Computed values

When the complex formed by interstitial H and interstitial H ($\mathrm{H_{i}}$–$\mathrm{H_{i}}$) in monoclinic hafnium oxide (M$_{tot}$ = 1 μ_B at q = -1, M$_{tot}$ = 0 μ_B at q = -2, metastable state at q = -2) is calculated with r2SCAN (remark: one charge is never the lowest (negative U); the pair isn't bound at some charges; the host also self-traps holes; such energies were too low in their lab check), the vertical emission energy if radiative (hole capture at charge -2) is 0.84 eV.